Crystal & Method & Remark & Energy of the substitutional O above the most stable state of O there [eV] & Energy of the interstitial O above the most stable state of O there [eV] \\
\hline
O diffusion along the Σ5 (310)[001] symmetric tilt grain boundary in fcc Cu & RPBE & the same calculation in r2SCAN missed its lab check & 0.12 & 0.00 \\